Simulation summary

hexagonal La2O3 (P-3m1), Be migration by the vacancy mechanism, path: the lowest for long-range travel within one plane, on La's site, paired with a vacancy of La, charge -4 by r2SCAN (remark: the pair may not be bound; a rival form or path lies close; it may have changed its form; not checked against measurements) → hopping barrier for (001) biaxial strain of +2% 0.423 eV
tetragonal rutile SnO2, diffusion of Sn-site Zr via Sn vacancies, path: the lowest for long-range travel, charge -4 by r2SCAN (remark: it may have changed its form; not checked against measurements) → hopping barrier for (001) biaxial strain of +2% 3.453 eV
theta-Al2O3, diffusion of Al-site Ca via Al vacancies, path: the lowest for long-range travel along one line, charge -4 by r2SCAN (remark: depends on the cell's size; a rival form or path lies close; it may have changed its form; not checked against measurements) → hopping barrier for (001) biaxial strain of +2% 2.211 eV